DFT results

hydroxylated (101) face of α-cristobalite SiO₂ with 4.9 OH nm⁻² present as single silanols, band of the O-H stretch of hydrogen-bonded OH bonded to Si (the lower in wavenumber of 2 such; one mode per cell) at the reacting site after the step Hf-O-H* + GaMe3 → Hf-O-GaMe2* + CH4 (earlier: HfCl4 binds at O-H and loses Cl as HCl, then H2O replaces the grafted group's Cl with OH, releasing HCl (three times)), cell area 1.6 nm²; r2SCAN+rVV10 (remark: the product may have lower forms); mean internuclear distance r of the bonds taking part in the stretch 0.998 Å; interatomic force constant along the bond axis, from the Cartesian Hessian 33.6 eV/Å²; H···O H-bond distance 1.65 Å
HfO₂(1̄11) (monoclinic, hydroxylated, terminal OH 2.3/nm², bridging OH 2.3/nm²), band of the C-C stretch of CH2 bonded to C and Si (mixed with the C-C stretch of CH3 bonded to C; rock of CH3 bonded to C; the lower in wavenumber of 2 such; one mode per cell) at the reacting site after the step O-H* + Si(nPr)Cl3 → O-Si(nPr)Cl2* + HCl, cell area 1.3 nm²; r2SCAN+rVV10 (remark: the product may have lower forms); mean internuclear distance r of the bonds taking part in the stretch 1.529 Å; interatomic force constant along the bond axis, from the Cartesian Hessian 16.8 eV/Å²; relative contribution of the named vibration to the band 31 %
otherwise H-terminated Si(111), band of the Si-B stretch of BH2 bonded to Si (one mode per cell) at the reacting site after the step BH3(g) → BH2* + H* (at two neighbouring top atoms (bare Si and bare Si)), cell area 1.2 nm²; r2SCAN+rVV10 (remark: the product may have lower forms); mean internuclear distance r of the bonds taking part in the stretch 1.975 Å; interatomic force constant along the bond axis, from the Cartesian Hessian 12.1 eV/Å²
bare Ir(111) surface, band of the antisymmetric C-H stretch of CH3 bonded to Si (6 modes per cell) at the reacting site before the step Cl* + SiMe3* → SiMe3Cl (earlier: SiMe3Cl dissociates at its bond to Cl), cell area 1.0 nm²; PBEsol; mean internuclear distance r of the bonds taking part in the stretch 1.106 Å
β-Si₃N₄(0001) functionalized with NH₂ at 6.0/nm² and NH at 6.0/nm², band of the antisymmetric Si-N stretch of NH2 bonded to two Si (one mode per cell) at the reacting site after the step N-H* + MoF6 → N-MoF5* + HF, cell area 1.5 nm²; r2SCAN+rVV10 (remark: other bonds also changed, which the equation doesn't show; the product may have lower forms); mean internuclear distance r of the bonds taking part in the stretch 1.825 Å; interatomic force constant along the bond axis, from the Cartesian Hessian 9.8 eV/Å²